Calculated properties

compound; symmetry; system; method; remark; activation energy of diffusion at a fixed vacancy concentration [eV]
tetragonal Ru2Al3; I4/mmm; In diffusing by the vacancy mechanism, replacing aluminum, with an aluminum-site vacancy as its partner; r2SCAN meta-GGA; "this method missed its lab check; an upper bound"; 1.20
cubic HfC; Fm-3m; Sb diffusing by the vacancy mechanism, replacing carbon, with a carbon-site vacancy as its partner; r2SCAN meta-GGA; this method missed its lab check; 3.83